Simulation summary

rhombohedral LiAl₂NbO₆ [#146] by DFT (PBEsol) → bulk modulus K 165 GPa
Ti2TaGe2Si4 [C222] by MACE-MPA-0 (machine-learned potential) → bulk modulus K 176 GPa
tetragonal SrHgF₄ [#129], superlattice with 2/2 periodicity by SevenNet-l3i5 (machine-learned potential) → bulk modulus K 85 GPa
orthorhombic SrPtSb₂ [#65] by hybrid DFT (HSE06) → bulk modulus K 58 GPa
Ti5Co [Cmmm] by MACE-MPA-0 (machine-learned potential) → bulk modulus K 123 GPa
tetragonal Nb₄TaMo₃ [#123] by PET-MAD-S 1.6 (machine-learned potential) → bulk modulus K 143 GPa
orthorhombic LaYPtZn [#38] by PET-MAD-S 1.6 (machine-learned potential) → bulk modulus K 65 GPa
ScPdNiIn [F-43m] by hybrid DFT (HSE06) → bulk modulus K 127 GPa
orthorhombic CdGePAs [#24] by DFT (PBEsol) → bulk modulus K 67 GPa
orthorhombic LaLuIr₄B₄N₂ [#65] by DFT (PBEsol) → bulk modulus K 251 GPa
monoclinic Lu₂TaNbSe₈ [#3] by PET-MAD-S 1.6 (machine-learned potential) (remark: doubtful: the cell is unstable against strain in DFT) → bulk modulus K 69 GPa
ScZrNi2 [P4/mmm] by hybrid DFT (HSE06) → bulk modulus K 118 GPa
tetragonal YGaSi₂ [#123] by hybrid DFT (HSE06) → bulk modulus K 83 GPa
monoclinic Na₂BeGeSe₂S₂ [#5] by PET-MAD-S 1.6 (machine-learned potential) → bulk modulus K 37 GPa
Cd6S3Se2Te [C2/m] by DFT (PBEsol) → bulk modulus K 72 GPa
tetragonal HfScCu [#123] by PET-OMat-S (machine-learned potential) → bulk modulus K 88 GPa